First-principles data

AgZn2AlSe4 (silver zinc aluminum selenide) (I-42m) by r²SCAN => largest principal value of the r2SCAN BTE lattice thermal conductivity tensor at 300 K 3.28 W/m·K
ordered Sn0.75Si0.25O2 (Immm) by r²SCAN => largest principal value of the r2SCAN BTE lattice thermal conductivity tensor at 300 K 22.56 W/m·K
K2Pd3Se4 (potassium palladium selenide) (Fddd) by r²SCAN+rVV10 => largest principal value of the r2SCAN BTE lattice thermal conductivity tensor at 300 K 1.50 W/m·K
Sc2TeS2 (Immm) by r²SCAN => largest principal value of the r2SCAN BTE lattice thermal conductivity tensor at 300 K 7.56 W/m·K
Ba2SbBr (R-3m) by r²SCAN+rVV10 => largest principal value of the r2SCAN BTE lattice thermal conductivity tensor at 300 K 1.79 W/m·K
zinc blende CdTe by r²SCAN => largest principal value of the r2SCAN BTE lattice thermal conductivity tensor at 300 K 6.04 W/m·K
CuAlSnS4 (copper aluminum tin sulfide) (Imma) by r²SCAN => largest principal value of the r2SCAN BTE lattice thermal conductivity tensor at 300 K 6.59 W/m·K
MgHfO3 (magnesium hafnium oxide) (R3c) by r²SCAN => largest principal value of the r2SCAN BTE lattice thermal conductivity tensor at 300 K 13.55 W/m·K
NbBO4 (I41/amd) by r²SCAN => largest principal value of the r2SCAN BTE lattice thermal conductivity tensor at 300 K 46.15 W/m·K
SmTiO3Cl (C2/m) by r²SCAN => largest principal value of the r2SCAN BTE lattice thermal conductivity tensor at 300 K 4.15 W/m·K
Zr3GeO8 (P-43m) by r²SCAN => largest principal value of the r2SCAN BTE lattice thermal conductivity tensor at 300 K 7.63 W/m·K
AgCuHgGeSe4 (I-4), temperature: 300 by r²SCAN+rVV10 (remark: without scattering by electrons) => largest principal value of the r2SCAN BTE lattice thermal conductivity tensor at 300 K 0.45 W/m·K, direction-averaged phonon thermal conductivity of the isotopically pure crystal at 300 K from the Boltzmann transport equation with r2SCAN 0.42 W/m·K, a-axis lattice thermal conductivity at 300 K (r2SCAN, phonon BTE) 0.45 W/m·K, κph(300 K) parallel to b from the Peierls–Boltzmann equation at the r²SCAN level 0.45 W/m·K, κL along c at 300 K (r2SCAN-BTE) 0.35 W/m·K